We ran DD-PBE0 on HSE06 geometries on interstitial Tc in diamond cubic Si (Fd-3m) (charge -1, spin 1, about Td symmetry, nucleus: Tc with 10 Si at 2.44 to 2.72 Å, part of the defect and with the most spin) (remark: transition-metal guests' couplings missed their lab check; sensitive to the k-mesh; the orbital term is left out, and may be large) and found that its isotropic ⁹⁹Tc hyperfine coupling a is -121 MHz and its axial ⁹⁹Tc hyperfine coupling b (A∥ = a + 2b) is 0.00 MHz.